Computed values

Crystal, Symmetry, System, Method, Calculated VBM–CBM gap [eV]
Ag₂CuO₆ScY₂, C2, -, DFT (r2SCAN), 2.56
AlO₆Pb₂Ta, Fm3̄m, pressure: 6 GPa, hybrid DFT (HSE06), 3.75
BiGe₂SbSe₅, Cm, "ε_[100] = +1%, uniaxial", evGW@r2SCAN, 0.36
BaBiBrCa₃Te₂, Immm, -, hybrid DFT (HSE06), 1.16
Co3NiSi8, Pm-3m, -, r2SCAN+rVV10, 0.00
monoclinic BaBiO₃, C2/m, "(001) biaxial strain, ε = +1%", hybrid DFT (HSE06), 0.66
CuIr₃, P4/mmm, -, HISS, 0.00
C₂GeMo₄Zn, P6̄m2, -, DFT-PBEsol, 0.00
Al₃Rh₂, P3̄m1, -, MVS, 0.00
BrCl₄ISTl₂, I4mm, -, evGW@r2SCAN, 3.11
Ca₄Se₃Sr₂Te₃, C2/m, -, GW (G0W0@PBE), 3.04
Cu₂Se₂SiTe₂Zn, Fmm2, -, vdW-DF3-opt2, 0.00